| Formula | System | Theory | Remark | Result |
|---|---|---|---|---|
| β-Si3N4(0001) with 6.0 NH2 and 6.0 NH per nm² | band of the scissor of NH2 bonded to Si (6 modes per cell) at the reacting site after the step N-H* + MoCl5 → N-MoCl4* + HCl, 1.5 nm² cell | r2SCAN+rVV10 | not checked against measurements; the product may have lower forms | infrared intensity (per cell, field normal to the surface) 130 km/mol |
| chlorine-terminated Si(001) 2×1 surface | band of the Si-Cl stretch of Cl bonded to Si (one mode per cell) at the reacting site before the step H(g) + Cl* → HCl(g) (at a surface Si atom), slab model with a cell area of 2.4 nm² | r2SCAN+rVV10 | not checked against measurements; this method's intensities are noisy on Si and Ge, and weak ones by twofold or more | infrared intensity (per cell, field normal to the surface) 13 km/mol |
| SiO2 (amorphous, surface OH: 4.1 nm⁻²) | band of the C-H stretch of CH bonded to two C and Hf (5 modes per cell) at the reacting site after the step O-H* + O-Hf(C5H5)(NMe2)2* → (O)2Hf(C5H5)(NMe2)* + HNMe2 (earlier: HfCp(NMe2)3 binds at O-H and loses NMe2 as HNMe2), slab model with a cell area of 1.5 nm² | PBEsol | not checked against measurements; one small patch, and a learned potential made the glass; the product may have lower forms; rough, from few k-points | infrared intensity (per cell, summed over both in-plane directions) 15 km/mol |
| OH-terminated α-Al2O3(0001) with 15.3 bridging OH nm⁻² | band of the antisymmetric Mo-O stretch of O bonded to two Al and Mo (mixed with the bend of OH bonded to two Al; skeletal bend at Al bonded to six O; one mode per cell) at the reacting site after the step O-H* + O-MoF5* → (O)2MoF4* + HF (earlier: MoF6 binds at O-H and loses F as HF), slab model with a cell area of 1.4 nm² | rev-vdW-DF2 | not checked against measurements; the product may have lower forms; less sure, as it couples to atoms that were held | infrared intensity (per cell, field normal to the surface) 22 km/mol |